Formula, Symmetry, System, Theory, Remark, Energy relative to the R-3m (form 1) phase [meV/atom]
rhombohedral carbon, "R-3m, rhombohedral", R-3m (form 2) before relaxation, LCBOP (force field), doubtful: it includes the strain energy of another functional's geometry, 0.980